First-principles data

MnNb2O6 [P42/mnm], [110] axis strained uniaxially by -0.8% by PBEsol -> unit-cell parameter a 4.714 Å, c-axis length 9.245 Å, volumetric mass density 5.444 g/cm³, mean nearest-neighbour (NN) spacing 1.991 Å, shortest O nearest-neighbour distance 1.974 Å, largest O–ligand distance in the first coordination shell 2.126 Å [measured: unstrained MnNb2O6 (columbite, Pbcn): density = 5.27 g/cm³ (X-ray density)]